First-principles data

formula  functional  remark  calculated Tauc gap [eV]  refractive index at 633 nm
amorphous Al50Ta32Hf18 oxide  r²SCAN with HSE06's shift  a learned potential made the glass  5.00  1.919